DFT results

* ZrCu₂P₂ (space group P-3m1), after r2SCAN structural relaxation: LAK + Boltzmann transport with a constant mean free path (remark: the same calculation in r2SCAN missed its lab check; the mean Hall coefficient's sign depends on the scattering that is assumed) ordinary weak-field Hall coefficient at 295 K (negative if electron-like) (field along a) -9.21 ×10⁻¹⁰ m³/C, ordinary weak-field Hall coefficient at 295 K (negative if electron-like) (field along c) 13.2 ×10⁻¹⁰ m³/C, ordinary weak-field Hall coefficient at 295 K (negative if electron-like) (averaged over directions) -1.73 ×10⁻¹⁰ m³/C
* RhP3 (space group Im-3), r2SCAN structure: PBEsol + Boltzmann transport with a constant relaxation time (remark: the same calculation in r2SCAN missed its lab check on Hall coefficients for a constant mean free path; its Fermi surface is small, so slight doping could change this greatly; the mean Hall coefficient's sign depends on the scattering that is assumed) ordinary weak-field Hall coefficient at 295 K (negative if electron-like) 200 ×10⁻¹⁰ m³/C
* Mo3NiB3 (space group Cmcm), r2SCAN structure, axes a < b < c: r2SCAN + Boltzmann transport with a constant relaxation time (remark: this method missed its lab check on Hall coefficients for a constant mean free path) ordinary weak-field Hall coefficient at 295 K (negative if electron-like) (field along a) -2.86 ×10⁻¹⁰ m³/C, ordinary weak-field Hall coefficient at 295 K (negative if electron-like) (field along b) -1.87 ×10⁻¹⁰ m³/C, ordinary weak-field Hall coefficient at 295 K (negative if electron-like) (field along c) -4.61 ×10⁻¹⁰ m³/C, ordinary weak-field Hall coefficient at 295 K (negative if electron-like) (averaged over directions) -3.11 ×10⁻¹⁰ m³/C
* CuZr2S4 (space group Fd-3m), r2SCAN structure: r2SCAN + Boltzmann transport with a constant mean free path (remark: this method missed its lab check) ordinary weak-field Hall coefficient at 295 K (negative if electron-like) -8.18 ×10⁻¹⁰ m³/C
* BaSi₂ (barium disilicide) (space group P6/mmm), after r2SCAN structural relaxation: HSE06 + Boltzmann transport with a constant relaxation time (remark: the same calculation in r2SCAN missed its lab check on Hall coefficients for a constant mean free path; the lattice has imaginary phonons at 295 K in one or more functionals; so anisotropic that a polycrystal's value can lie far from the mean) ordinary weak-field Hall coefficient at 295 K (negative if electron-like) (field along a) -1.02 ×10⁻¹⁰ m³/C, ordinary weak-field Hall coefficient at 295 K (negative if electron-like) (field along c) -1.10 ×10⁻¹⁰ m³/C, ordinary weak-field Hall coefficient at 295 K (negative if electron-like) (averaged over directions) -1.05 ×10⁻¹⁰ m³/C
* Zr₅Sn₃N (space group P6₃/mcm), after r2SCAN structural relaxation: PBEsol + Boltzmann transport with a constant mean free path (remark: the same calculation in r2SCAN missed its lab check) ordinary weak-field Hall coefficient at 295 K (negative if electron-like) (field along a) 5.33 ×10⁻¹⁰ m³/C, ordinary weak-field Hall coefficient at 295 K (negative if electron-like) (field along c) 5.63 ×10⁻¹⁰ m³/C, ordinary weak-field Hall coefficient at 295 K (negative if electron-like) (averaged over directions) 5.43 ×10⁻¹⁰ m³/C
* YPb2 (space group Cmcm), r2SCAN structure, axes c < a < b: r2SCAN + Boltzmann transport with a constant mean free path (remark: this method missed its lab check; a component's sign depends on the scattering that is assumed; the bands' parts of the mean Hall coefficient nearly cancel, so unequal scattering could change even its sign) ordinary weak-field Hall coefficient at 295 K (negative if electron-like) (field along a) -0.327 ×10⁻¹⁰ m³/C, ordinary weak-field Hall coefficient at 295 K (negative if electron-like) (field along b) -0.865 ×10⁻¹⁰ m³/C, ordinary weak-field Hall coefficient at 295 K (negative if electron-like) (field along c) 0.305 ×10⁻¹⁰ m³/C, ordinary weak-field Hall coefficient at 295 K (negative if electron-like) (averaged over directions) -0.296 ×10⁻¹⁰ m³/C
* rammelsbergite (nickel diarsenide), structure optimized with r2SCAN, axes chosen so that b > a > c: HSE06 + Boltzmann transport with a constant relaxation time (remark: the same calculation in r2SCAN missed its lab check on Hall coefficients for a constant mean free path; the mean Hall coefficient's sign depends on the scattering that is assumed) ordinary weak-field Hall coefficient at 295 K (negative if electron-like) (field along a) 3.45 ×10⁻¹⁰ m³/C, ordinary weak-field Hall coefficient at 295 K (negative if electron-like) (field along b) 2.02 ×10⁻¹⁰ m³/C, ordinary weak-field Hall coefficient at 295 K (negative if electron-like) (field along c) -3.87 ×10⁻¹⁰ m³/C, ordinary weak-field Hall coefficient at 295 K (negative if electron-like) (averaged over directions) 0.533 ×10⁻¹⁰ m³/C
* CsCl-type LuPd (space group Pm-3m), r2SCAN structure: LAK + Boltzmann transport with a constant mean free path (remark: the same calculation in r2SCAN missed its lab check) ordinary weak-field Hall coefficient at 295 K (negative if electron-like) -0.679 ×10⁻¹⁰ m³/C
* MnP-type rhodium germanide, DFT-r2SCAN optimised structure, b0 < a0 < c0: PBEsol + Boltzmann transport with a constant relaxation time (remark: the same calculation in r2SCAN missed its lab check on Hall coefficients for a constant mean free path; a component's sign depends on the scattering that is assumed; so anisotropic that a polycrystal's value can lie far from the mean) ordinary weak-field Hall coefficient at 295 K (negative if electron-like) (field along a) 3.51 ×10⁻¹⁰ m³/C, ordinary weak-field Hall coefficient at 295 K (negative if electron-like) (field along b) -1.27 ×10⁻¹⁰ m³/C, ordinary weak-field Hall coefficient at 295 K (negative if electron-like) (field along c) 3.52 ×10⁻¹⁰ m³/C, ordinary weak-field Hall coefficient at 295 K (negative if electron-like) (averaged over directions) 1.92 ×10⁻¹⁰ m³/C
* YIr2Si2 (space group I4/mmm), r2SCAN structure: PBEsol + Boltzmann transport with a constant mean free path (remark: the same calculation in r2SCAN missed its lab check) ordinary weak-field Hall coefficient at 295 K (negative if electron-like) (field along a) 4.08 ×10⁻¹⁰ m³/C, ordinary weak-field Hall coefficient at 295 K (negative if electron-like) (field along c) 3.33 ×10⁻¹⁰ m³/C, ordinary weak-field Hall coefficient at 295 K (negative if electron-like) (averaged over directions) 3.83 ×10⁻¹⁰ m³/C
* NiP (nickel monophosphide) (space group Pbca), r2SCAN cell and atomic positions, with b > c > a: r2SCAN + Boltzmann transport with a constant relaxation time (remark: this method missed its lab check on Hall coefficients for a constant mean free path; the mean Hall coefficient's sign depends on the scattering that is assumed) ordinary weak-field Hall coefficient at 295 K (negative if electron-like) (field along a) 5.88 ×10⁻¹⁰ m³/C, ordinary weak-field Hall coefficient at 295 K (negative if electron-like) (field along b) 0.230 ×10⁻¹⁰ m³/C, ordinary weak-field Hall coefficient at 295 K (negative if electron-like) (field along c) -11.3 ×10⁻¹⁰ m³/C, ordinary weak-field Hall coefficient at 295 K (negative if electron-like) (averaged over directions) -1.72 ×10⁻¹⁰ m³/C